{"formula": "Al12Co2Ni", "sg": "C2/m", "xc": "r2SCAN-L", "remark": "doubtful: it includes the strain energy of another functional's geometry", "ΔEf [eV atom⁻¹]": -0.19}
{"formula": "Pd3Au (100)", "sg": "I4/mmm", "case": "5.9 Å thick film", "xc": "DFT (r2SCAN)", "average nearest-neighbor distance [angstrom]": 2.777, "slab thickness d between the centres of the outermost atoms [angstrom]": 4.023, "minimum interatomic distance [angstrom]": 2.765}
{"formula": "Mo6SnSe8", "sg": "R-3", "case": "As substituting for Sn, 1 in 4", "xc": "GFN1-xTB (tight binding)", "near-Fermi-level density of states (DOS, window half-width ≈ 0.4 eV) [states/eV per atom]": 0.749}
{"formula": "CoPt2Cu (110)", "sg": "P4/mmm", "case": "7.6 Å thick film", "xc": "PET-OMat-S (machine-learned potential)", "surface energy γ [J/m2]": 1.98}